First-principles data

single Al atom on suspended single-layer 1T-HfS2 with one V_S in the top face, at the transition state for passing through | r2SCAN+rVV10 (remark: the spin state depends on the k-mesh) | Hirshfeld moment of Al: 0.01 μB | net spin moment: 1 μB
one Al atom on free-standing graphene with a single C vacancy, at 2% biaxial tension, where it lands | r2SCAN+rVV10 (remark: the spin state depends on the k-mesh) | Hirshfeld moment of Al: 0.14 μB | net spin moment: 0 μB
single Al atom on suspended single-layer 1T-PtSe2 with one V_Se in the top face, at the transition state for passing through | r2SCAN+rVV10 (remark: the spin state depends on the k-mesh) | Hirshfeld moment of Al: 0.03 μB | net spin moment: 1 μB